First-principles data

According to r2SCAN, a crystalline Ti₃Ir gate on amorphous ZrO₂, interfacial oxygen 7 nm⁻² (remark: a learned potential made the glass; this method failed its lab check) has an eWF of 3.779 eV.
At the r²SCAN+rVV10 level, ZnGeN₂ (010) on a ferroelectric orthorhombic HfO₂ (210) substrate shows a W_sep of 1.86 J m-2, a minimum interfacial distance of 1.82 angstrom and an interface dipole potential step ΔV of 0.61 eV.
According to r²SCAN with HSE06 band edges, HfNi₂Si₂ on a ZnO (10-10) substrate (remark: this method failed its lab check) has an electron Schottky barrier of -0.13 eV and a hole Schottky barrier of 2.63 eV.
At the HSE06 + SOC level, the Ge0.75Si0.25/Ge0.53125Si0.46875 heterojunction, pseudomorphic on Ge0.75Si0.25(001) shows a conduction band offset of Ge0.53125Si0.46875 with respect to Ge0.75Si0.25 of -0.228 eV, a valence band offset of Ge0.75Si0.25 with respect to Ge0.53125Si0.46875 of 0.140 eV, a calculated band gap Eg of Ge0.75Si0.25 of 0.925 eV and a calculated band gap Eg of Ge0.53125Si0.46875 of 0.836 eV.
At the r2SCAN level, ZrC on β-Ga2O3(-201) shows an interfacial energy σ of -2.33 J m-2.
At the r²SCAN+rVV10 level, CoCr₂O₄ (110) on a LaScO₃ (001) substrate shows a W_sep of 2.89 J m-2, a minimum interfacial distance of 1.88 angstrom and an interface dipole potential step ΔV of 0.66 eV.
At the r²SCAN+rVV10 with HSE06 band edges level, the NiAl (110)/MnO (100) contact (remark: this method failed a lab check: a barrier's change between two metals on one substrate) shows an electron Schottky barrier of 1.37 eV and a hole Schottky barrier of 1.64 eV.
At the r2SCAN level, Al on an InGaP₂ (110) substrate shows an interfacial energy σ of 0.24 J m-2.
At the r2SCAN level, TiAl₂ on a β-Ga₂O₃ (100) substrate shows an interfacial energy σ of -2.13 J m-2.
At the r²SCAN+rVV10 level, LaOF (101) on a Mo (110) substrate (remark: an idealized interface; this method failed its lab check) shows an inverse interface capacitance (electronic response only) of -1.9 m²/F and an EOT increase with ions held fixed of -0.7 angstrom.
According to r²SCAN+rVV10, Li₃N (10-10) on a RbLuS₂ (10-14) substrate has a W_sep of 0.71 J m-2, a minimum interfacial distance of 2.18 angstrom and an interface dipole potential step ΔV of -0.80 eV.
According to r²SCAN with hybrid band edges, an amorphous B₂Ba₂O₅/GaN stack (remark: a learned potential made the glass; this method failed a lab check: barrier for electrons) has a conduction band offset of B₂Ba₂O₅ with respect to GaN of 2.083 eV.
At the r²SCAN+rVV10 with HSE06 band edges level, the Ni₃P (110)/GaP (110) contact (remark: this method failed a lab check: a barrier's change between two metals on one substrate) shows an electron Schottky barrier of 1.30 eV and a hole Schottky barrier of 0.92 eV.
According to r2SCAN, a crystalline HfZrC₂ gate on amorphous ZrO₂, interfacial oxygen 7 nm⁻² (remark: a learned potential made the glass) has an electrode work function (WF) after interface cleavage of 5.160 eV.
According to r²SCAN+rVV10, C2/m CuAl(11-2) on F-43m HfPdSn(110) (remark: this method failed a lab check: work of separation) has a W_sep of 2.84 J m-2.
According to r²SCAN+rVV10 with HSE06 band edges, the MoC (10-11)/Ge₂Sb₂Te₅ (0001) contact (remark: this method failed a lab check: a barrier's change between two metals on one substrate) has an electron Schottky barrier of -0.13 eV and a hole Schottky barrier of 0.46 eV.